Simulation summary

Pd₆AlGe (space group P4/mmm, No. 123) | r2SCAN meta-GGA | (ρλ)_max (worst transport axis) 13.2 ×10⁻¹⁶ Ω m²
Yb3Pd2Ga9 (space group Immm) | r2SCAN meta-GGA | (ρλ)_max (worst transport axis) 25.1 ×10⁻¹⁶ Ω m²
Cs₃Ag₂SrBr₉ (space group P3̄m1, No. 164) | r2SCAN+rVV10 | (ρλ)_max (worst transport axis) 210 ×10⁻¹⁶ Ω m²
ScHfRuAl (space group P4mm, No. 99) | r2SCAN meta-GGA | (ρλ)_max (worst transport axis) 49.6 ×10⁻¹⁶ Ω m²
ScZr2Rh3 (space group P4/mmm) | r2SCAN meta-GGA | (ρλ)_max (worst transport axis) 8.76 ×10⁻¹⁶ Ω m²
La₃Y₄In₄ (space group Immm, No. 71) | r2SCAN meta-GGA | (ρλ)_max (worst transport axis) 72.2 ×10⁻¹⁶ Ω m² | current spin polarisation P 39 %
NbCoGa (space group P6̄2m, No. 189) | r2SCAN meta-GGA | (ρλ)_max (worst transport axis) 348 ×10⁻¹⁶ Ω m² | current spin polarisation P 27 %
Pt₂SnBi₂ (space group P2₁/m, No. 11) | r2SCAN+rVV10 | (ρλ)_max (worst transport axis) 32.6 ×10⁻¹⁶ Ω m²